Computed values

Calculations on LuZrN2 (No. 123) with DFT-PBEsol yield an atomic volume of 12.3 Å^3/atom.